amorphous AlOF, ligand transfer F* + In(CH3)3 → CH3* + InF(CH3)2, which hands CH3 to a top Al atom (originally bonded to 4 F and 2 O), 1.39 nm² cell
functional: ωB97M-V//r2SCAN+rVV10
remark: not checked against measurements; one site of one small amorphous model; the starting site has a lower form
reactant adsorption energy before reaction (negative means binding): -1.42 eV
net reaction energy including product desorption, relative to the separated reactants: 1.00 eV
ΔE_rxn (separated reactants → adsorbed products, before desorption): -0.05 eV
energy change on desorption of the gaseous product: 1.05 eV

clean InP(111)A-2×2, reaction In(CH3)3(g) → In(CH3)2* + CH3* (dissociative adsorption; In(CH3)2 goes to the P atom and CH3 to the In atom) at two bonded surface atoms (bare In and bare P), 1.80 nm² cell
functional: RPBE//r2SCAN+rVV10
remark: not checked against measurements
reactant adsorption energy (negative if bound): 0.12 eV
E_rxn (product vs. separated reactants): -0.51 eV

OH/Si(111) at 1 ML coverage (one OH on every topmost Si), etch step (*Si)3Si(OH) + HCl(g) → (*Si)3SiCl + H2O(g) (HCl replacing OH), 1.15 nm² cell
functional: r2SCAN+rVV10
remark: not checked against measurements; a proton is already shared or passed in the adsorbed state
E_ads of the reactant (negative if bound): -0.58 eV

α-cristobalite SiO2(101) with 4.9 single silanols per nm², reaction O-WF5* + Me2NNH2 → O-WF4(NHNMe2)* + HF (co-reactant's ligand exchange; following O-H* + WF6 → O-WF5* + HF; the grafted W is bonded to one O of the surface), 1.63 nm² cell
functional: rev-vdW-DF2//r2SCAN+rVV10
remark: not checked against measurements
E_ads before reaction (negative = bound): -1.11 eV
energy of the separated products relative to the separated reactants: -0.18 eV
energy of the adsorbed products relative to the separated reactants, prior to desorption: -0.70 eV
energy required to desorb the gaseous product: 0.53 eV

clean Cu(111), reaction SiCl4 → SiCl3* + Cl* (dissociative adsorption), 0.88 nm² cell
functional: r2SCAN+rVV10
remark: not checked against measurements
reactant adsorption energy (negative if bound): -0.48 eV
E_rxn (product vs. separated reactants): -1.48 eV

(100) facet of LiF, ligand transfer F* + Htfac → tfac* + HF (tfac = trifluoroacetylacetonate), which hands tfac to a top Li atom (originally bonded to 5 F), 1.18 nm² cell
functional: ωB97M-V//r2SCAN+rVV10
remark: not checked against measurements
reactant adsorption energy before reaction (negative means binding): -0.72 eV
ΔE_rxn (separated reactants → adsorbed products, before desorption): 1.15 eV

bare bixbyite Y2O3(111), ligand transfer O* + SiF4 → O-SiF3* + F*, which hands F to a top Y atom (originally bonded to 5 O), 1.94 nm² cell
functional: ωB97M-V//r2SCAN+rVV10
remark: not checked against measurements
reactant adsorption energy before reaction (negative means binding): -2.51 eV

β-Si3N4(0001) with 6.0 × 10¹⁴ NH2/cm² and 6.0 × 10¹⁴ NH/cm², etch step (*N)SiF3 + H(g) → *N• + SiHF3(g) (H• breaking the last Si-N back bond, from the Si side; once the site has reacted with 2 HF), 1.50 nm² cell
functional: HSE06-D3(BJ)//r2SCAN+rVV10 with a ωB97M-V cluster correction
remark: not checked against measurements
E_ads of the reactant (negative if bound): 0.04 eV
energy of the separated products relative to the separated reactants: 0.92 eV
ΔE (separated reactants → adsorbed products): 0.60 eV
E_des of the gaseous product: 0.32 eV

hydroxyl-covered α-Al2O3(0001) surface bearing 15.3 bridging OH groups nm⁻², reaction O-H* + VCl4 → O-VCl3* + HCl (first ligand exchange), 1.37 nm² cell
functional: RPBE//r2SCAN+rVV10
remark: not checked against measurements; other bonds change too
reactant adsorption energy (negative if bound): -0.28 eV
overall reaction energy, from separated reactants to separated products: 0.29 eV
ΔE_rxn from the separated reactants to the adsorbed products, prior to desorption: 0.18 eV
ΔE_des of the gaseous product: 0.11 eV

otherwise H-covered Ge(001)-2×1, reaction PH2C(CH3)3(g) → PH2* + C(CH3)3* (dissociative adsorption) at the two atoms of one dimer (bare Ge and bare Ge), 2.56 nm² cell
functional: HSE06-D3(BJ)//r2SCAN+rVV10
remark: not checked against measurements
reactant adsorption energy (negative if bound): -1.67 eV
E_rxn (product vs. separated reactants): -2.22 eV

fluorine-terminated m-ZrO2(-111) with a F surface density of 18.0 nm⁻², ligand transfer F* + SnCl4 → Cl* + SnFCl3, which hands Cl to a top Zr atom (originally bonded to 5 F and 3 O), 1.33 nm² cell
functional: RPBE//r2SCAN+rVV10
remark: not checked against measurements; the starting site has a lower form; the surface is metastable, as it has a lower form
reactant adsorption energy before reaction (negative means binding): 0.40 eV
ΔE_rxn (separated reactants → adsorbed products, before desorption): 1.93 eV

clean (110) face of GaAs, reaction Ga(CH3)3(g) → Ga(CH3)2* + CH3* (dissociative adsorption; Ga(CH3)2 goes to the As atom and CH3 to the Ga atom) at two bonded surface atoms (bare Ga and bare As), 1.35 nm² cell
functional: ωB97M-V//r2SCAN+rVV10
remark: not checked against measurements
reactant adsorption energy (negative if bound): -0.97 eV

5-fold site on the ScF3(100) surface, ligand transfer F* + Ga(CH3)3 → CH3* + GaF(CH3)2, which hands CH3 to a top Sc atom (originally bonded to 5 F), 1.62 nm² cell
functional: RPBE//r2SCAN+rVV10
remark: not checked against measurements
reactant adsorption energy before reaction (negative means binding): 0.06 eV
net reaction energy including product desorption, relative to the separated reactants: 1.59 eV
ΔE_rxn (separated reactants → adsorbed products, before desorption): 1.10 eV
energy change on desorption of the gaseous product: 0.49 eV

adsorbate-free Si0.5Ge0.5(100)-p(2×2) (buckled dimers), etch step SF4(g) → F (on 1 Si) + SF3 (on 1 Ge) (SF4 breaking its S-F bond), 1.22 nm² cell
functional: r2SCAN+rVV10
remark: not checked against measurements; one random arrangement of the alloy
E_ads of the reactant (negative if bound): -0.64 eV
energy of reaction (infinitely separated reactants to product): -3.64 eV

4H-SiC (11-20) surface with the remaining sites H-covered, reaction H(g) + F* → HF(g) (abstraction by a radical) at a surface Si atom, a neighbouring C bears H, 1.07 nm² cell
functional: HSE06-D3(BJ)//r2SCAN+rVV10
remark: not checked against measurements
reactant adsorption energy (negative if bound): -0.03 eV
overall reaction energy, from separated reactants to separated products: 0.70 eV
ΔE_rxn from the separated reactants to the adsorbed products, prior to desorption: 0.39 eV
ΔE_des of the gaseous product: 0.32 eV

θ-TaN(0001) with 1 ML NH on the bulk-continuation N sites, reaction N-Ta(NtBu)(NEt2)2* + H → N-Ta(NtBu)(NEt2)* + HNEt2 (ligand's removal by a hydrogen atom; following N-H* + Ta(NtBu)(NEt2)3 → N-Ta(NtBu)(NEt2)2* + HNEt2; the grafted Ta is bonded to one N of the surface), 0.89 nm² cell
functional: RPBE//r2SCAN+rVV10
remark: not checked against measurements; its electronic state is in doubt
reactant adsorption energy (negative if bound): -0.84 eV
overall reaction energy, from separated reactants to separated products: -3.66 eV
energy change from the separated reactants to the separated products, at the energetically preferred site found: -3.60 eV
ΔE_rxn from the separated reactants to the adsorbed products, prior to desorption: -2.72 eV
ΔE_des of the gaseous product: -0.94 eV

H-passivated InN(0001), except at the reaction site, reaction B(C2H5)3(g) + NH2* → NH(B(C2H5)2)* + C2H6(g) (exchange with a surface group; the two bonds swap partners) at a surface In atom, H on three top atoms in four, a neighbouring In bears H, 1.30 nm² cell
functional: rev-vdW-DF2//r2SCAN+rVV10
remark: not checked against measurements; the surface rearranged as it relaxed
reactant adsorption energy (negative if bound): -0.99 eV
overall reaction energy, from separated reactants to separated products: -0.75 eV
ΔE_rxn from the separated reactants to the adsorbed products, prior to desorption: -1.17 eV
ΔE_des of the gaseous product: 0.42 eV

Cl-covered Ge(001)-2×1, reaction GeH2(g) + Cl* → GeH2Cl* (insertion in a surface bond) at a surface Sn atom next to Ge, 2.56 nm² cell
functional: r2SCAN+rVV10
remark: not checked against measurements
reactant adsorption energy (negative if bound): -1.49 eV
E_rxn (product vs. separated reactants): -2.36 eV

α-AlF3(01-12) at its fivefold-coordinated site, ligand transfer F* + BCl3 → Cl* + BFCl2, which hands Cl to a top Al atom (originally bonded to 5 F; already with 1 Cl in place of as many F), 1.92 nm² cell
functional: rev-vdW-DF2//r2SCAN+rVV10
remark: not checked against measurements; other bonds change too
reactant adsorption energy before reaction (negative means binding): -0.57 eV

hydroxylated rutile-SnO2(110) carrying 4.7 terminal OH nm⁻² and 4.7 bridging OH nm⁻², reaction O-H* + SnCl2 → O-SnCl* + HCl (first ligand exchange), 1.29 nm² cell
functional: r2SCAN+rVV10
remark: not checked against measurements; other bonds change too; sensitive to the slab's thickness
reactant adsorption energy (negative if bound): -1.42 eV